Within r²SCAN+rVV10, ZnTe is found to have a BTE-calculated LTC along the a axis at 300 K using r2SCAN of 20.51 W m-1 K-1, a b-axis lattice thermal conductivity at 300 K from the Boltzmann transport equation with r2SCAN of 20.51 W m-1 K-1, a lattice thermal conductivity along the c axis at 300 K (BTE, r2SCAN) of 20.51 W m-1 K-1, a MFP below which phonons contribute 50% of κ_lat at 300 K (r²SCAN, BTE) of 466.6 nm, a lattice contribution to the thermal conductivity at 300 K (directional average, single isotope per element, r2SCAN + BTE) of 21.43 W m-1 K-1 and a 4ph scattering rate Γ_4ph normalised by the total rate for heat-carrying modes at 300 K (BTE with r2SCAN force constants) of 26.6 %. Experimentally, ZnTe (F-43m) has a thermal conductivity of 0.18 W/(cm K), or 18 W/(m K) (300 K, lattice part).

Within r2SCAN meta-GGA, tetragonal Tm4ZrN5 (310) (No. 87) is found to have an E_surf of 1.37 J/m².

Ba8Pt3Ag (R-3m) was studied in rev-vdW-DF2, where its cell volume per atom equals 44.8 Å^3/atom.

Within r2SCAN meta-GGA, TlNbTeO6 (Ima2) is found to have a ρ_calc of 6.32 g/cm³, a ΔE vs. competing phases of -62 meV atom⁻¹ and a crystal binding energy relative to isolated atoms of 4.89 eV per atom.

triclinic CuV2O6 (No. 2) (temperature: 300) was studied in HSE06 hybrid DFT (remark: without scattering by spins), where its HSE06 BTE lattice thermal conductivity κ_L in the best-conducting direction at 300 K equals 5.79 W m-1 K-1, its Tr(κ_L)/3 of the isotope-pure crystal at 300 K from the phonon Boltzmann equation with HSE06 equals 4.13 W m-1 K-1, its a-axis lattice thermal conductivity at 300 K (BTE, HSE06) equals 5.51 W m-1 K-1, its κ_lat along the b axis at 300 K from the phonon Boltzmann equation in HSE06 equals 3.98 W m-1 K-1 and its lattice thermal conductivity along the c axis at 300 K (BTE, HSE06) equals 3.52 W m-1 K-1.

Within r2SCAN meta-GGA, langasite-type Ba3Ga3TaSi2O14 is found to have a ρ_calc of 5.48 g/cm³, a ΔE vs. competing phases of -23 meV atom⁻¹ and a crystal binding energy relative to isolated atoms of 6.03 eV per atom.

hexagonal Hf2CoAl3 (No. 194) was studied in r2SCAN meta-GGA, where its formation energy from the elements equals -0.52 eV per atom.

Within r2SCAN meta-GGA, hexagonal Mg3FeAl3Ge2 (No. 189) is found to have a bulk modulus B_0 of 76 GPa.